Calculations on a-AlHfLaOx (Al:Hf:La = 47:29:24) with r2SCAN+rVV10 (remark: a learned potential made the glass) yield a density of 6.028 g/cm^3, an elastic modulus (E) of 120 GPa, an average coordination number of the cations of 5.63, a mean bond length of 2.117 Å and a formation energy relative to the pure elements of -3.52 eV atom⁻¹.

Calculations on a-ZnSnAlOx (Zn:Sn:Al = 62:21:17) with r2SCAN (remark: a learned potential made the glass) yield a static relative permittivity εr of 11.8.

With r2SCAN, we obtain for a-HfAlTaOx (Hf:Al:Ta = 75:13:12) (remark: a learned potential made the glass) a static relative permittivity εr of 18.2.

With r2SCAN+rVV10, we obtain for a-Sb–S (45 at.% Sb and 55 at.% S) (remark: a learned potential made the glass) a density of 4.286 g/cm^3, an elastic modulus (E) of 20.7 GPa, a mean coordination number ⟨r⟩ of 2.52, a mean bond length of 2.537 Å and a formation energy relative to the pure elements of -0.175 eV atom⁻¹.

With r2SCAN with HSE06's shift, we obtain for a-HfZrAlOx (Hf:Zr:Al = 54:33:13) (remark: a learned potential made the glass) a calculated Tauc gap of 5.28 eV and an index of refraction (n) for 633 nm light of 2.088.

Calculations on a-HfLaZrOx (Hf:La:Zr = 57:37:6) with r2SCAN (remark: a learned potential made the glass) yield a static relative permittivity εr of 22.7.

With r2SCAN, we obtain for amorphous In66Sn23Zr11 oxide (remark: a learned potential made the glass) a static relative permittivity εr of 17.6.

With r2SCAN+rVV10, we obtain for a-ZnSiInOx (Zn:Si:In = 75:15:10) (remark: a learned potential made the glass) a density of 5.162 g/cm^3, an elastic modulus (E) of 93.1 GPa, an average coordination number of the cations of 4.26, a mean bond length of 1.953 Å and a formation energy relative to the pure elements of -1.88 eV atom⁻¹.

Calculations on a-SiGePOx (Si:Ge:P = 59:28:13) with r2SCAN (remark: a learned potential made the glass) yield a static relative permittivity εr of 4.34.

Calculations on amorphous Si84Al16 oxide with r2SCAN with HSE06's shift (remark: a learned potential made the glass) yield a calculated Tauc gap of 7.08 eV and an index of refraction (n) for 633 nm light of 1.489.

With r2SCAN+rVV10, we obtain for a-Hf-Zr-O-N (cation ratio Hf:Zr = 94:6, N/(N+O) = 0.47) (remark: a learned potential made the glass) a density of 9.752 g/cm^3, an elastic modulus (E) of 166 GPa, an average coordination number of the cations of 5.90, a mean bond length of 2.133 Å and a formation energy relative to the pure elements of -2.73 eV atom⁻¹.

Calculations on a-SiNaTiOx (Si:Na:Ti = 83:12:5) with r2SCAN+rVV10 (remark: a learned potential made the glass) yield a density of 2.262 g/cm^3, an elastic modulus (E) of 58.1 GPa, an average coordination number of the cations of 4.19, a mean bond length of 1.756 Å and a formation energy relative to the pure elements of -2.93 eV atom⁻¹.

With r2SCAN+rVV10, we obtain for a-Ge–Si–Te (33 at.% Ge, 37 at.% Si and 30 at.% Te) (remark: a learned potential made the glass) a density of 4.459 g/cm^3, an elastic modulus (E) of 50.5 GPa, a mean coordination number ⟨r⟩ of 3.40, a mean bond length of 2.493 Å and a formation energy relative to the pure elements of 0.114 eV atom⁻¹.

Calculations on a-HfYOx (Hf:Y = 70:30) with r2SCAN+rVV10 (remark: a learned potential made the glass) yield a density of 8.216 g/cm^3, an elastic modulus (E) of 140 GPa, an average coordination number of the cations of 6.39, a mean bond length of 2.167 Å and a formation energy relative to the pure elements of -3.79 eV atom⁻¹.

With r2SCAN, we obtain for a-ZrTaHfOx (Zr:Ta:Hf = 45:32:23) (remark: a learned potential made the glass) a static relative permittivity εr of 20.7.

With r2SCAN, we obtain for a-InHfAlOx (In:Hf:Al = 54:27:19) (remark: a learned potential made the glass) a static relative permittivity εr of 16.3.

Calculations on a-LaAlTiYOx (La:Al:Ti:Y = 39:33:19:9) with r2SCAN (remark: a learned potential made the glass) yield a static relative permittivity εr of 19.1.

Calculations on a-HfSiLaTiOx (Hf:Si:La:Ti = 54:24:11:11) with r2SCAN (remark: a learned potential made the glass) yield a static relative permittivity εr of 15.4.

Calculations on a-SiAlCaOx (Si:Al:Ca = 55:28:17) with r2SCAN with HSE06's shift (remark: a learned potential made the glass) yield a calculated Tauc gap of 6.65 eV and an index of refraction (n) for 633 nm light of 1.561.

With r2SCAN with HSE06's shift, we obtain for amorphous Ti51W22Si15Nb12 oxide (remark: a learned potential made the glass) a calculated Tauc gap of 4.06 eV and an index of refraction (n) for 633 nm light of 2.148.

Calculations on amorphous Al34B34Si32 oxide with r2SCAN (remark: a learned potential made the glass) yield a static relative permittivity εr of 4.93.

With a learned potential, we obtain for amorphous As18Te82 a density of 5.709 g/cm^3, a number density of 29.11 atoms/nm³ and an average coordination of 2.58.

With r2SCAN+rVV10, we obtain for a-HfLaYOx (Hf:La:Y = 62:22:16) (remark: a learned potential made the glass) a density of 7.989 g/cm^3, an elastic modulus (E) of 121 GPa, an average coordination number of the cations of 6.54, a mean bond length of 2.236 Å and a formation energy relative to the pure elements of -3.77 eV atom⁻¹.

With r2SCAN+rVV10, we obtain for a-GeTeSe (atomic ratio Ge:Te:Se = 50:25:25) (remark: a learned potential made the glass) a density of 5.190 g/cm^3, an elastic modulus (E) of 29.7 GPa, a mean coordination number ⟨r⟩ of 3.00, a mean bond length of 2.603 Å and a formation energy relative to the pure elements of -0.0218 eV atom⁻¹.